1. Bi4Te (P-3m1, trigonal): HSE06+D3 calculated VBM–CBM gap 0.0 eV